crystal	system	functional	remark	ε(+5/0) − E$_{VBM}$, a-InGaZnO$_{4}$ [eV]
an O vacancy with 2 N in place of 2 O beside it near the interface of amorphous SiO2 on amorphous InGaZnO4 (model 2)	0.5 Å into the amorphous InGaZnO4 from interface 2	HSE06	one site in one model; the glass itself may hold the carrier; involves a charge at which two N have bonded as N2 or its anion; the defect moves or rebonds away from this site; includes a wider rearrangement of the stack; an unsure charge correction; this method missed its lab check	1.79